| Formula | Space group | Functional | Result |
|---|---|---|---|
| ordered Na0.5Li0.5Te0.5S1.5 | P21/m, monoclinic | r2SCAN shifted to the HSE06 gap | refractive index at 589 nm (at 11° from a) 3.15; refractive index at 589 nm (at 22° from c) 3.25; refractive index at 589 nm (along b) 4.13 |
| RuCo4Hf5 | P4/mmm, tetragonal | DFT-r2SCAN | field gradient Vzz (Ru) 0.90 ×10²¹ V/m²; field gradient's asymmetry (Ru) 0.00; quadrupole coupling size (Ru) 9.98 MHz; highest NQR line (Ru) 2.99 MHz |